Relaxed structures from a DFT study of Ru on Ir's site at the 1/2⟨110⟩ 60° dislocation in Ir (Fm-3m)

They can include metastable forms and reference structures, such as a clean host or a free molecule. Learned potentials proposed many of the starting structures, and made any amorphous part.

The defect in the dipole's cell (Ir629Ru), relaxed in PBEsol with the first 420 atoms held:
630
Lattice="41.2196 0 -0.6772 1.2199 26.5685 0.7014 0 0 8.1259" pbc="T T T"
Ir 29.19 1.041 -0.292
Ir 24.336 1.26 -0.314
Ir 35.643 3.057 -0.193
Ir 30.854 3.17 -0.224
Ir 26.027 3.374 -0.24
Ir 32.51 5.323 -0.163
Ir 27.737 5.492 -0.171
Ir 22.82 5.698 -0.175
Ir 40.429 3.069 -0.131
Ir 37.247 5.254 -0.142
Ir 34.148 7.5 -0.118
Ir 38.822 7.468 -0.115
Ir 29.502 7.641 -0.119
Ir 24.94 7.872 -0.109
Ir 20.484 8.04 -0.073
Ir 31.114 9.81 -0.072
Ir 26.536 10.019 -0.053
Ir 16.011 7.983 0.024
Ir 21.998 10.23 -0.01
Ir 28.119 12.183 -0.007
Ir 23.564 12.403 0.025
Ir 17.475 10.246 0.074
Ir 19.005 12.484 0.07
Ir 25.146 14.57 0.064
Ir 15.953 14.682 0.139
Ir 20.551 14.695 0.09
Ir 26.728 16.74 0.107
Ir 22.118 16.889 0.12
Ir 12.946 10.178 0.213
Ir 14.444 12.432 0.158
Ir 11.351 14.57 0.23
Ir 28.342 18.902 0.157
Ir 23.715 19.074 0.159
Ir 25.382 21.24 0.206
Ir 11.497 7.925 0.259
Ir 9.859 12.287 0.304
Ir 27.056 23.379 0.269
Ir 28.732 25.497 0.338
Ir 23.893 25.694 0.313
Ir 8.376 9.992 0.387
Ir 2.274 7.549 0.544
Ir 6.922 7.704 0.468
Ir 3.997 3.19 0.607
Ir 0.762 5.301 0.563
Ir 5.506 5.436 0.586
Ir 7.292 1.122 0.678
Ir 8.803 3.365 0.669
Ir 10.305 5.602 0.677
Ir 12.145 1.304 0.775
Ir 17.028 1.386 0.948
Ir 13.699 3.519 0.879
Ir 21.9 1.357 1.022
Ir 18.641 3.585 1.041
Ir 31.609 0.943 1.074
Ir 26.766 1.15 1.052
Ir 33.252 3.097 1.143
Ir 28.447 3.265 1.122
Ir 23.597 3.489 1.104
Ir 15.245 5.711 1.092
Ir 38.034 3.048 1.187
Ir 34.88 5.274 1.2
Ir 39.614 5.263 1.228
Ir 30.131 5.398 1.186
Ir 25.317 5.599 1.183
Ir 20.22 5.746 1.175
Ir 36.484 7.469 1.239
Ir 41.159 7.496 1.235
Ir 31.819 7.558 1.235
Ir 27.206 7.746 1.238
Ir 18.258 8.008 1.315
Ir 22.705 7.995 1.259
Ir 28.818 9.905 1.289
Ir 24.265 10.141 1.319
Ir 30.401 12.073 1.334
Ir 19.733 10.259 1.379
Ir 25.842 12.299 1.363
Ir 21.284 12.469 1.398
Ir 27.432 14.466 1.405
Ir 22.851 14.649 1.43
Ir 6.988 25.452 1.382
Ir 13.752 7.978 1.495
Ir 15.216 10.219 1.49
Ir 16.726 12.467 1.462
Ir 13.652 14.636 1.533
Ir 18.251 14.704 1.465
Ir 24.428 16.827 1.468
Ir 15.171 16.891 1.512
Ir 19.802 16.921 1.481
Ir 12.038 19.034 1.535
Ir 26.037 19 1.513
Ir 16.707 19.131 1.51
Ir 21.382 19.122 1.511
Ir 13.537 21.285 1.504
Ir 18.272 21.353 1.531
Ir 10.291 23.387 1.456
Ir 15.081 23.522 1.514
Ir 11.82 25.629 1.454
Ir 12.154 12.372 1.579
Ir 9.054 14.484 1.645
Ir 10.546 16.768 1.584
Ir 27.77 21.151 1.564
Ir 23.007 21.306 1.554
Ir 29.471 23.274 1.63
Ir 24.653 23.467 1.613
Ir 19.867 23.557 1.579
Ir 16.652 25.742 1.564
Ir 21.483 25.749 1.647
Ir 9.222 7.81 1.74
Ir 10.664 10.097 1.656
Ir 7.565 12.187 1.735
Ir 26.309 25.604 1.682
Ir 6.079 9.893 1.807
Ir 1.602 3.119 1.934
Ir 3.131 5.362 1.928
Ir 4.603 7.618 1.871
Ir 4.875 1.031 1.997
Ir 6.399 3.274 1.99
Ir 7.892 5.521 1.958
Ir 9.719 1.218 2.072
Ir 11.224 3.461 2.081
Ir 14.583 1.353 2.225
Ir 19.468 1.397 2.347
Ir 16.165 3.555 2.34
Ir 12.782 5.647 2.277
Ir 29.19 1.041 2.416
Ir 24.336 1.26 2.395
Ir 21.138 3.581 2.435
Ir 35.643 3.057 2.515
Ir 30.854 3.17 2.485
Ir 26.027 3.374 2.469
Ir 32.51 5.323 2.546
Ir 27.737 5.492 2.538
Ir 17.706 5.741 2.507
Ir 22.82 5.698 2.534
Ir 40.429 3.069 2.577
Ir 37.247 5.254 2.567
Ir 34.148 7.5 2.59
Ir 38.822 7.468 2.594
Ir 29.502 7.641 2.589
Ir 24.94 7.872 2.6
Ir 20.484 8.04 2.636
Ir 31.114 9.81 2.636
Ir 16.011 7.983 2.732
Ir 26.536 10.019 2.656
Ir 21.998 10.23 2.698
Ir 28.119 12.183 2.702
Ir 23.564 12.403 2.733
Ir 17.475 10.246 2.783
Ir 19.005 12.484 2.778
Ir 25.146 14.57 2.772
Ir 15.953 14.682 2.848
Ir 20.551 14.695 2.799
Ir 26.728 16.74 2.816
Ir 17.486 16.921 2.847
Ir 22.118 16.889 2.828
Ir 11.166 21.22 2.848
Ir 12.688 23.464 2.837
Ir 9.407 25.544 2.772
Ir 12.946 10.178 2.922
Ir 14.444 12.432 2.867
Ir 11.351 14.57 2.938
Ir 12.857 16.839 2.896
Ir 28.342 18.902 2.866
Ir 9.711 18.96 2.923
Ir 14.371 19.093 2.871
Ir 19.045 19.142 2.863
Ir 23.715 19.074 2.867
Ir 25.382 21.24 2.915
Ir 15.905 21.333 2.87
Ir 20.639 21.343 2.898
Ir 17.475 23.554 2.904
Ir 14.233 25.7 2.857
Ir 11.497 7.925 2.968
Ir 9.859 12.287 3.013
Ir 27.056 23.379 2.977
Ir 22.258 23.529 2.953
Ir 28.732 25.497 3.046
Ir 23.893 25.694 3.022
Ir 19.07 25.762 2.969
Ir 8.376 9.992 3.096
Ir 6.922 7.704 3.177
Ir 3.997 3.19 3.316
Ir 0.762 5.301 3.272
Ir 5.506 5.436 3.295
Ir 2.274 7.549 3.253
Ir 7.292 1.122 3.386
Ir 8.803 3.365 3.377
Ir 10.305 5.602 3.386
Ir 12.145 1.304 3.484
Ir 13.699 3.519 3.587
Ir 17.028 1.386 3.657
Ir 21.9 1.357 3.731
Ir 18.641 3.585 3.749
Ir 31.609 0.943 3.783
Ir 26.766 1.15 3.761
Ir 28.447 3.265 3.831
Ir 23.597 3.489 3.813
Ir 15.245 5.711 3.801
Ir 38.034 3.048 3.895
Ir 33.252 3.097 3.852
Ir 34.88 5.274 3.908
Ir 39.614 5.263 3.937
Ir 30.131 5.398 3.894
Ir 25.317 5.599 3.892
Ir 20.22 5.746 3.883
Ir 36.484 7.469 3.947
Ir 41.159 7.496 3.944
Ir 31.819 7.558 3.943
Ir 27.206 7.746 3.947
Ir 18.258 8.008 4.023
Ir 22.705 7.995 3.968
Ir 28.818 9.905 3.998
Ir 24.265 10.141 4.028
Ir 30.401 12.073 4.043
Ir 19.733 10.259 4.088
Ir 25.842 12.299 4.071
Ir 21.284 12.469 4.106
Ir 27.432 14.466 4.114
Ir 22.851 14.649 4.139
Ir 6.988 25.452 4.091
Ir 13.752 7.978 4.203
Ir 15.216 10.219 4.199
Ir 16.726 12.467 4.17
Ir 13.652 14.636 4.241
Ir 18.251 14.704 4.174
Ir 24.428 16.827 4.177
Ir 15.171 16.891 4.221
Ir 19.802 16.921 4.19
Ir 12.038 19.034 4.244
Ir 26.037 19 4.222
Ir 16.707 19.132 4.218
Ir 21.382 19.122 4.219
Ir 13.537 21.285 4.213
Ir 18.272 21.353 4.239
Ir 10.291 23.387 4.164
Ir 15.081 23.522 4.222
Ir 11.82 25.629 4.163
Ir 12.154 12.372 4.288
Ir 10.546 16.768 4.292
Ir 27.77 21.151 4.273
Ir 23.007 21.306 4.263
Ir 29.471 23.274 4.339
Ir 24.653 23.467 4.322
Ir 19.867 23.557 4.287
Ir 16.652 25.742 4.273
Ir 9.222 7.81 4.449
Ir 10.664 10.097 4.365
Ir 7.565 12.187 4.444
Ir 9.054 14.484 4.353
Ir 26.309 25.604 4.39
Ir 21.483 25.749 4.355
Ir 6.079 9.893 4.516
Ir 1.602 3.119 4.642
Ir 3.131 5.362 4.637
Ir 4.603 7.618 4.579
Ir 4.875 1.031 4.705
Ir 6.399 3.274 4.699
Ir 7.892 5.521 4.667
Ir 9.719 1.218 4.78
Ir 11.224 3.461 4.79
Ir 14.583 1.353 4.933
Ir 16.165 3.555 5.048
Ir 12.782 5.647 4.985
Ir 29.19 1.041 5.125
Ir 24.336 1.26 5.103
Ir 19.468 1.397 5.056
Ir 21.138 3.581 5.144
Ir 35.643 3.057 5.224
Ir 30.854 3.17 5.194
Ir 26.027 3.374 5.178
Ir 27.737 5.492 5.246
Ir 17.706 5.741 5.216
Ir 22.82 5.698 5.243
Ir 40.429 3.069 5.286
Ir 32.51 5.323 5.254
Ir 37.247 5.254 5.275
Ir 34.148 7.5 5.299
Ir 38.822 7.468 5.302
Ir 29.502 7.641 5.298
Ir 24.94 7.872 5.308
Ir 20.484 8.04 5.344
Ir 31.114 9.81 5.345
Ir 16.011 7.983 5.441
Ir 26.536 10.019 5.365
Ir 21.998 10.23 5.407
Ir 28.119 12.183 5.411
Ir 23.564 12.403 5.442
Ir 17.475 10.246 5.492
Ir 19.005 12.484 5.487
Ir 25.146 14.57 5.481
Ir 20.551 14.695 5.508
Ir 26.728 16.74 5.525
Ir 22.118 16.889 5.537
Ir 12.688 23.464 5.546
Ir 9.407 25.544 5.481
Ir 12.946 10.178 5.63
Ir 14.444 12.432 5.576
Ir 11.351 14.57 5.647
Ir 15.953 14.682 5.556
Ir 12.857 16.839 5.605
Ir 17.486 16.921 5.556
Ir 28.342 18.902 5.574
Ir 9.711 18.96 5.631
Ir 14.371 19.093 5.58
Ir 19.045 19.142 5.572
Ir 23.715 19.074 5.576
Ir 11.166 21.22 5.557
Ir 25.382 21.24 5.623
Ir 15.905 21.333 5.579
Ir 20.639 21.343 5.607
Ir 17.475 23.554 5.613
Ir 14.233 25.7 5.565
Ir 11.497 7.925 5.676
Ir 9.859 12.287 5.722
Ir 27.056 23.379 5.686
Ir 22.258 23.529 5.662
Ir 23.893 25.694 5.73
Ir 19.07 25.762 5.678
Ir 8.376 9.992 5.804
Ir 28.732 25.497 5.755
Ir 6.922 7.704 5.885
Ir 3.997 3.19 6.024
Ir 0.762 5.301 5.981
Ir 5.506 5.436 6.003
Ir 2.274 7.549 5.961
Ir 7.292 1.122 6.095
Ir 8.803 3.365 6.086
Ir 10.305 5.602 6.094
Ir 12.145 1.304 6.192
Ir 13.699 3.519 6.296
Ir 17.028 1.386 6.366
Ir 21.9 1.357 6.439
Ir 31.609 0.943 6.492
Ir 26.766 1.15 6.47
Ir 28.447 3.265 6.539
Ir 23.597 3.489 6.521
Ir 18.641 3.585 6.458
Ir 15.245 5.711 6.509
Ir 38.034 3.048 6.604
Ir 33.252 3.097 6.561
Ir 34.88 5.274 6.617
Ir 39.614 5.263 6.645
Ir 30.131 5.398 6.603
Ir 25.317 5.599 6.6
Ir 20.22 5.746 6.592
Ir 36.484 7.469 6.656
Ir 41.159 7.496 6.652
Ir 31.819 7.558 6.652
Ir 27.206 7.746 6.655
Ir 18.258 8.008 6.732
Ir 22.705 7.995 6.677
Ir 28.818 9.905 6.707
Ir 24.265 10.141 6.737
Ir 19.733 10.259 6.796
Ir 30.401 12.073 6.752
Ir 25.842 12.299 6.78
Ir 21.284 12.469 6.815
Ir 27.432 14.466 6.823
Ir 22.851 14.649 6.848
Ir 6.988 25.452 6.799
Ir 13.752 7.978 6.912
Ir 15.216 10.219 6.908
Ir 16.726 12.467 6.879
Ir 18.251 14.704 6.882
Ir 24.428 16.827 6.886
Ir 15.171 16.891 6.929
Ir 19.802 16.921 6.899
Ir 26.037 19 6.931
Ir 16.707 19.132 6.927
Ir 21.382 19.122 6.928
Ir 13.537 21.285 6.922
Ir 18.272 21.353 6.948
Ir 10.291 23.387 6.873
Ir 15.081 23.522 6.931
Ir 11.82 25.629 6.871
Ir 12.154 12.372 6.997
Ir 13.652 14.636 6.95
Ir 10.546 16.768 7.001
Ir 12.038 19.034 6.952
Ir 27.77 21.151 6.981
Ir 23.007 21.306 6.971
Ir 29.471 23.274 7.048
Ir 24.653 23.467 7.03
Ir 19.867 23.557 6.996
Ir 16.652 25.742 6.982
Ir 10.664 10.097 7.074
Ir 9.054 14.484 7.062
Ir 26.309 25.604 7.099
Ir 21.483 25.749 7.064
Ir 9.222 7.81 7.158
Ir 6.079 9.893 7.224
Ir 7.565 12.187 7.153
Ir 3.131 5.362 7.346
Ir 4.603 7.618 7.288
Ir 4.875 1.031 7.414
Ir 1.602 3.119 7.351
Ir 6.399 3.274 7.407
Ir 7.892 5.521 7.376
Ir 9.719 1.218 7.489
Ir 11.224 3.461 7.498
Ir 14.583 1.353 7.642
Ir 12.782 5.647 7.694
Ir 19.468 1.397 7.765
Ir 16.165 3.555 7.757
Ir 21.138 3.581 7.852
Ir 17.706 5.741 7.925
Ir 9.407 25.544 8.19
Ir 12.857 16.839 8.313
Ir 17.486 16.921 8.265
Ir 9.711 18.96 8.34
Ir 14.371 19.093 8.289
Ir 19.045 19.142 8.28
Ir 11.166 21.22 8.266
Ir 15.905 21.333 8.287
Ir 20.639 21.343 8.316
Ir 12.688 23.464 8.254
Ir 17.475 23.554 8.321
Ir 14.233 25.7 8.274
Ir 22.258 23.529 8.371
Ir 19.07 25.762 8.387
Ir 34.02 0.873 -0.262
Ir 38.848 0.855 -0.194
Ir 35.735 9.694 -0.085
Ir 40.366 9.703 -0.11
Ir 37.293 11.905 -0.062
Ir 38.825 14.139 -0.05
Ir 40.338 16.398 -0.062
Ir 32.693 11.984 -0.032
Ir 34.266 14.159 0.004
Ir 29.71 14.351 0.037
Ir 35.825 16.356 0.032
Ir 41.801 18.635 -0.041
Ir 31.289 16.511 0.082
Ir 37.315 18.583 0.101
Ir 32.864 18.651 0.141
Ir 35.22 20.876 0.218
Ir 30.177 21.048 0.211
Ir 40.237 20.868 0.259
Ir 36.836 23.014 0.338
Ir 31.898 23.159 0.285
Ir 5.27 12.091 0.449
Ir 6.76 14.384 0.362
Ir 3.664 16.478 0.449
Ir 38.462 25.213 0.423
Ir 33.595 25.281 0.364
Ir 3.773 9.812 0.504
Ir 2.17 14.214 0.52
Ir 41.774 23.072 0.454
Ir 2.462 0.949 0.602
Ir 0.67 11.954 0.555
Ir 36.431 0.846 1.118
Ir 33.421 9.739 1.276
Ir 38.051 9.684 1.26
Ir 34.992 11.926 1.309
Ir 39.591 11.917 1.267
Ir 36.544 14.122 1.336
Ir 41.103 14.166 1.257
Ir 38.089 16.368 1.341
Ir 3.971 20.986 1.336
Ir 2.13 25.277 1.268
Ir 31.987 14.239 1.376
Ir 33.558 16.404 1.415
Ru 39.545 18.629 1.407
Ir 5.481 23.21 1.387
Ir 29.015 16.632 1.452
Ir 35.087 18.576 1.478
Ir 30.62 18.785 1.507
Ir 8.788 21.142 1.48
Ir 7.399 18.868 1.628
Ir 37.78 20.847 1.581
Ir 32.638 20.94 1.567
Ir 5.95 16.577 1.713
Ir 39.315 23.04 1.735
Ir 34.343 23.052 1.657
Ir 36.027 25.218 1.743
Ir 31.159 25.387 1.703
Ir 4.465 14.288 1.796
Ir 40.907 25.241 1.839
Ir 0.048 0.886 1.902
Ir 1.461 9.748 1.896
Ir 2.971 12.012 1.862
Ir 1.385 16.415 1.891
Ir 2.842 18.654 1.856
Ir 34.02 0.873 2.446
Ir 1.473 20.933 2.404
Ir 38.848 0.855 2.515
Ir 35.735 9.695 2.624
Ir 40.366 9.703 2.599
Ir 37.293 11.904 2.646
Ir 40.339 16.396 2.633
Ir 32.693 11.983 2.677
Ir 38.825 14.138 2.657
Ir 34.266 14.158 2.713
Ir 29.71 14.351 2.746
Ir 35.824 16.354 2.738
Ir 41.799 18.632 2.654
Ir 3.042 23.113 2.66
Ir 4.558 25.355 2.691
Ir 31.289 16.51 2.791
Ir 37.315 18.577 2.797
Ir 32.864 18.651 2.85
Ir 6.393 21.056 2.805
Ir 7.887 23.301 2.78
Ir 35.222 20.875 2.925
Ir 30.177 21.048 2.919
Ir 8.243 16.68 2.994
Ir 40.234 20.871 2.965
Ir 36.832 23.016 3.046
Ir 31.898 23.159 2.994
Ir 6.76 14.384 3.071
Ir 5.107 18.754 3.083
Ir 38.462 25.213 3.132
Ir 33.595 25.282 3.072
Ir 3.773 9.812 3.213
Ir 5.27 12.09 3.157
Ir 2.17 14.214 3.228
Ir 3.664 16.478 3.158
Ir 41.773 23.072 3.16
Ir 2.462 0.949 3.311
Ir 0.67 11.955 3.263
Ir 36.432 0.845 3.826
Ir 33.421 9.738 3.985
Ir 38.051 9.683 3.969
Ir 34.992 11.926 4.018
Ir 39.59 11.917 3.975
Ir 36.547 14.126 4.044
Ir 41.104 14.161 3.968
Ir 38.085 16.356 4.05
Ir 3.969 20.986 4.045
Ir 2.13 25.277 3.977
Ir 31.987 14.239 4.085
Ir 33.558 16.404 4.124
Ir 39.551 18.615 4.095
Ir 5.481 23.21 4.096
Ir 29.015 16.632 4.16
Ir 35.087 18.577 4.188
Ir 30.62 18.785 4.216
Ir 8.788 21.142 4.189
Ir 7.398 18.868 4.337
Ir 32.639 20.94 4.275
Ir 37.771 20.856 4.289
Ir 5.95 16.577 4.422
Ir 39.314 23.04 4.443
Ir 34.341 23.053 4.366
Ir 31.159 25.387 4.411
Ir 4.465 14.287 4.505
Ir 36.027 25.218 4.452
Ir 40.906 25.241 4.547
Ir 0.048 0.886 4.611
Ir 1.461 9.749 4.605
Ir 2.971 12.013 4.57
Ir 1.383 16.415 4.6
Ir 2.841 18.655 4.565
Ir 1.47 20.935 5.113
Ir 34.02 0.872 5.155
Ir 38.848 0.855 5.224
Ir 35.735 9.694 5.333
Ir 40.366 9.703 5.308
Ir 40.341 16.384 5.349
Ir 37.293 11.904 5.355
Ir 32.693 11.984 5.386
Ir 38.825 14.136 5.367
Ir 34.267 14.158 5.422
Ir 35.824 16.356 5.448
Ir 41.803 18.634 5.372
Ir 3.043 23.113 5.369
Ir 4.557 25.355 5.4
Ir 29.71 14.351 5.454
Ir 31.29 16.51 5.5
Ir 37.314 18.582 5.51
Ir 6.394 21.056 5.513
Ir 7.887 23.301 5.488
Ir 32.864 18.651 5.559
Ir 35.219 20.876 5.634
Ir 30.177 21.049 5.628
Ir 8.244 16.68 5.703
Ir 40.232 20.879 5.675
Ir 31.897 23.16 5.702
Ir 6.76 14.384 5.779
Ir 5.106 18.754 5.791
Ir 36.832 23.016 5.754
Ir 38.462 25.214 5.841
Ir 33.594 25.281 5.781
Ir 3.773 9.812 5.921
Ir 5.27 12.091 5.866
Ir 2.171 14.214 5.937
Ir 3.663 16.477 5.866
Ir 41.772 23.072 5.87
Ir 2.462 0.949 6.019
Ir 0.671 11.953 5.972
Ir 36.432 0.846 6.535
Ir 33.421 9.738 6.694
Ir 38.051 9.683 6.678
Ir 34.993 11.926 6.727
Ir 39.591 11.916 6.685
Ir 41.105 14.161 6.674
Ir 2.129 25.276 6.685
Ir 36.547 14.127 6.754
Ir 31.987 14.239 6.793
Ir 33.558 16.404 6.832
Ir 38.086 16.36 6.76
Ir 39.546 18.631 6.835
Ir 3.971 20.986 6.754
Ir 5.481 23.21 6.805
Ir 29.015 16.632 6.869
Ir 35.088 18.576 6.893
Ir 30.62 18.785 6.924
Ir 8.788 21.142 6.898
Ir 7.398 18.869 7.044
Ir 32.638 20.94 6.984
Ir 37.766 20.856 6.999
Ir 5.95 16.577 7.13
Ir 34.341 23.052 7.075
Ir 31.159 25.387 7.12
Ir 4.465 14.288 7.214
Ir 39.315 23.039 7.152
Ir 36.027 25.218 7.16
Ir 0.048 0.886 7.319
Ir 1.461 9.749 7.313
Ir 2.971 12.012 7.279
Ir 1.383 16.415 7.309
Ir 2.844 18.654 7.271
Ir 40.906 25.24 7.256
Ir 1.471 20.933 7.821
Ir 3.042 23.113 8.077
Ir 4.557 25.355 8.109
Ir 6.394 21.056 8.222
Ir 7.887 23.301 8.197
Ir 8.243 16.68 8.412
Ir 5.107 18.753 8.501
